First-principles data

Task: estimate the PET-OMat-S (machine-learned potential) result for cobalt monoboride in Cmcm, orthorhombic (-1.2% uniaxial strain along [100]) (remark: without LO-TO splitting).
Answer: highest zone-center phonon 668 cm⁻¹

Q: What does r2SCAN meta-GGA give for ordered RuGe0.25Si0.75 in R3, rhombohedral?
A: The formation energy is -0.55 eV per atom.